{"formula": "Sc3Y2Se5", "sg": "R-3m", "xc": "DFT-r2SCAN", "density [g/cm³]": 5.40, "energy above competing phases [meV/atom]": 30, "cohesive energy [eV/atom]": 5.17, "states at Fermi level [per eV per atom]": 0.59}
{"formula": "MoWSe2S2", "sg": "P-6m2", "xc": "r2SCAN+rVV10", "bulk modulus [GPa]": 55}
{"formula": "La6RhO12", "sg": "R-3", "case": "(0001) surface", "xc": "DFT-r2SCAN", "surface energy [J/m2]": 0.70}
{"formula": "ferric oxide", "sg": "Cmc21", "case": "element: Fe", "xc": "harmonic phonons (r2SCAN+U, with PBEsol+U's Born charges)", "root-mean-square displacement of Fe along one axis at 0 K by r2SCAN+U [Å]": 0.0427, "root-mean-square displacement of Fe along one axis at 298 K by r2SCAN+U [Å]": 0.095}
{"formula": "ZrNbN2", "sg": "I41/amd", "xc": "DFT-r2SCAN", "formation energy [eV/atom]": -1.52}
{"formula": "chalcopyrite cadmium germanium phosphide", "case": "bands: hse06, direction: fastest, kelvin: 300, field: 20, length: 50", "xc": "ensemble Monte Carlo (on r2SCAN's valleys corrected by HSE06)", "maximum drift velocity of electrons [10⁷ cm/s]": 1.67, "fall of the electrons' velocity between the field of its maximum and twice that field [%]": 31, "drift velocity of electrons at 20 kV/cm [10⁷ cm/s]": 1.02, "mean velocity of electrons over their first 50 nm at 20 kV/cm [10⁷ cm/s]": 1.97}
{"formula": "Heusler Rh2MnGe", "sg": "Fm-3m", "xc": "DFT-PBEsol", "phonon-limited resistivity at 300 K along the best direction [μΩ cm]": 23.58, "mean spin polarisation of a current that phonons alone scatter [%]": 47, "size of the mean spin polarisation of a current that phonons alone scatter [%]": 47, "largest spin polarisation along any direction of a current that phonons alone scatter [%]": 47}
{"formula": "LiC5", "sg": "Cmmm", "case": "spin-orbit: if heavy", "xc": "isotropic Eliashberg theory in r2SCAN", "superconducting temperature by isotropic Eliashberg theory in r2SCAN, with any correction for spin-orbit coupling [K]": 1.5}
{"formula": "ZnPbO2", "sg": "Pbca", "xc": "DFT-r2SCAN", "volume [Å³/atom]": 15.3}
{"formula": "Al6Si6B7N7Se6", "sg": "P3", "xc": "r2SCAN+rVV10", "density [g/cm³]": 2.90, "energy above competing phases [meV/atom]": 35, "cohesive energy [eV/atom]": 5.47}
{"formula": "Ta4PtP", "sg": "P4/mcc", "xc": "DFT-r2SCAN", "volume [Å³/atom]": 16.4}
{"formula": "CuP2", "sg": "P21/c", "case": "(100) surface", "xc": "DFT-r2SCAN", "ionization energy [eV]": 4.23}